DFT results

[ωB97M(2)//PBE0-D3(BJ)] the gas-phase reaction SiF3I → SiF3 + I: bond dissociation energy at 298 K (as an enthalpy) = 329.5 kJ mol⁻¹
[RPBE at r²SCAN's lattice] sinoite (Si2N2O), aluminum replacing silicon, charge state -1, C1 symmetry: bond length r(Al–O) in the defect centre = 1.733 Å
[r2SCAN] InGaZnO4 (R3m) containing 1.4×10²¹ cm⁻³ of Be_Zn defects (11.1% of Zn sites), gallium and zinc occupying different crystal layers, neutral dopant superlattice, r2SCAN cell parameters of the undoped host, SOC excluded (remark: not checked against measurements): calculated undoped host band gap = 1.749 eV, calculated HOMO–LUMO gap of the doped supercell over the sampled k-points = 1.830 eV
[HISS] β-Si3N4, carbon interstitial, spin state with total moment 1 μB for defect charge +1 and 2 μB for defect charge 0, metastable form of the defect at charge 0 (remark: such values missed their lab check): optical ionization energy (vertical) for electron detrapping from charge 0 = 4.68 eV, E_em for hole capture at q = 0 (vertical, if radiative) = 1.94 eV
[HSE06 on r²SCAN+rVV10 geometries] rutile-phase TiO2 doped substitutionally with 1 Sr in place of Ti and interstitially with 2 H per 16 formula units, lowest in energy of the arrangements tried, cell shape and volume relaxed, space group P1 (remark: not checked against measurements; the rutile cell can't hold a distortion that may lower it): calculated energy gap = 3.58 eV
[r²SCAN+rVV10] Ru(0001)-(2×2) with 0.25 ML of O in hcp sites, surface Ru atom (bonded to O and 9 Ru, and to Ru of the adsorbate; 1.1 Å below the adsorbate-free surface's top heavy atom) beside the adsorbed product of the step RuCp2 → Ru(C5H5)* + C5H5*, coverage 0.99 × 10¹⁴ cm⁻² (remark: the product may have lower forms): interatomic distance between bonded Ru and O atoms = 2.01 Å, shortest Ru–Ru bond = 2.59 Å, length of the longest ruthenium–ruthenium bond = 2.82 Å, d(Ru–Ru) to the adsorbate = 2.64 Å
[r2SCAN] amorphous phase of In-Ga-Zn-O with 2:1:2 cation stoichiometry, In atom (neighbours O at 2.04, 2.21, 2.23, 2.30 and 2.35 Å; H at 1.93 Å; nearest metal Ga at 3.00 Å; 1.93 Å from the defect) at an O vacancy holding one H (charge 0; as H on metal; the missing O was bonded to 3 In and 1 Ga; nearest metals Ga at 1.8 Å, In at 2.4 Å, In at 2.5 Å, In at 2.6 Å and Ga at 3.4 Å) (remark: not checked against measurements; a learned potential made the glass; it may ionize in a larger cell; this method's Ga and In couplings were 30 to 70% too small in two measured radicals; the isotropic part lacks core polarization; this form is never the stable one in HSE06): isotropic hyperfine constant A_iso of ¹¹⁵In = 96.0 MHz, smallest-magnitude principal value of the ¹¹⁵In hyperfine tensor = 88.0 MHz, ¹¹⁵In hyperfine coupling tensor principal component (intermediate in magnitude) = 89.0 MHz, largest-magnitude principal value of the ¹¹⁵In hyperfine tensor = 112 MHz
[optB88-vdW//rev-vdW-DF2] adsorbed layer of chlorine atoms on the mixed Mo–N termination of beta-Mo2N(001), A = 1.08 nm² (remark: not checked against measurements; a forced packing, past saturation): ΔE_f per adsorbate at 12.0 nm^-2 vs. Cl2(g), mean = -1.85 eV